DFT results

α-quartz silicon dioxide, magnesium–fluorine complex (Mg_{Si}–F_{O}), charge -1, atom: F with 1 Si at 1.61 Å and 1 Mg at 2.04 Å, part of the defect
functional: DFT (r2SCAN)
ground-state partial charge on fluorine from Bader analysis: -0.86 e

amorphous Ta2O5 with 4.7 OH per nm², dimethylbis(methylcyclopentadienyl)hafnium adsorbed, 1.27 nm² cell
functional: HSE06-D3(BJ)//r2SCAN+rVV10
remark: not checked against measurements; one patch of a glass that a learned potential made; the slab has a lower form
ΔE_ads for the molecularly adsorbed state (negative = stable): -1.69 eV